Formula	Symmetry	Case	Theory	Remark	Result	experiment
monoclinic Cu$_{2}$ZrTeSe$_{2}$	#12	-	HSE06 + spin-orbit coupling	-	undoped carriers of each sign (300 K) 2.5e+14 per cm³; undoped carriers of each sign (600 K) 1.8e+17 per cm³; undoped carriers of each sign (900 K) 2.1e+18 per cm³	-
monoclinic CuMgInTe$_{3}$	#8	-	r2SCAN+rVV10 and r2SCAN	-	strongest Raman line 140 cm-1; strongest Raman line percent of area 34; strongest Raman line efficiency 6500 ×10⁻⁹ per cm per sr; total Raman efficiency 19000 ×10⁻⁹ per cm per sr; mean electronic permittivity 8.46	-
Ag3TaTe2Se2	Cmm2	-	r2SCAN and r2SCAN+rVV10	-	refractive indices for light polarised (along a) 2.473; refractive indices for light polarised (along b) 2.454; refractive indices for light polarised (along c) 2.410	-
TlH2PO4	P21/c	holes	r2SCAN + spin-orbit coupling	-	highest power factor over relaxation time (300 K) 9.0 ×10¹⁰ W/(m K² s); highest power factor over relaxation time (600 K) 22 ×10¹⁰ W/(m K² s); highest power factor over relaxation time (900 K) 27 ×10¹⁰ W/(m K² s)	-
orthorhombic ZnAlCrO$_{4}$	#74	-	r2SCAN+U	without LO-TO splitting	highest zone-center phonon 728 cm-1	-
orthorhombic Rh$_{7}$Zn$_{5}$B$_{3}$	#51	-	PBEsol	-	resistivity at 300 K (a) 19 μΩ cm; resistivity at 300 K (b) 8.2 μΩ cm; resistivity at 300 K (c) 45 μΩ cm	-
monoclinic RhSbAs	#14	free holes	r2SCAN + spin-orbit coupling	The undoped crystal's own electrons and holes change the coefficient by 10 μV/K or more up to 10¹⁹ per cm³ at 600 K and up to 10²⁰ at 900 K, and the second set's often at heavier doping and lower temperature too. Those values hang on the gap, and on giving electrons and holes the same relaxation time. r2SCAN usually makes a gap too narrow. HSE06 gives these bands a gap of 0.59 eV	Seebeck coefficient at 600 K (doping 1e+18 per cm³) 152 μV/K; Seebeck coefficient at 600 K (doping 1e+19 per cm³) 412 μV/K; Seebeck coefficient at 600 K (doping 1e+20 per cm³) 270 μV/K; Seebeck coefficient at 600 K (doping 1e+21 per cm³) 104 μV/K	-
tetragonal CuGaCl$_{4}$	#112	free holes	r2SCAN + spin-orbit coupling	The holes are so heavy that they may hop rather than move in bands, which the calculation assumes	Seebeck coefficient at 600 K (doping 1e+18 per cm³) 851 μV/K; Seebeck coefficient at 600 K (doping 1e+19 per cm³) 652 μV/K; Seebeck coefficient at 600 K (doping 1e+20 per cm³) 454 μV/K; Seebeck coefficient at 600 K (doping 1e+21 per cm³) 259 μV/K	-
orthorhombic AuInS$_{2}$	#72	-	r2SCAN+rVV10	without LO-TO splitting	highest zone-center phonon 354 cm-1	-
zircon-type YAsO$_{4}$	#141	-	r2SCAN	-	highest polar longitudinal frequency 936 cm-1	-
orthorhombic PbSe	#63	-	r2SCAN+rVV10	has imaginary modes	most imaginary phonon frequency -11 cm-1; highest phonon frequency 172 cm-1; highest longitudinal phonon frequency at gamma 170 cm-1	PbSe (NaCl type, Fm-3m): zone-centre LO phonon 133 cm⁻¹ (300 K)
orthorhombic CdGeAsP	#24	evaluated at temperature T = 600 K	r2SCAN	-	frequency below which heat is carried (50%) 32 cm-1; frequency below which heat is carried (90%) 86 cm-1	-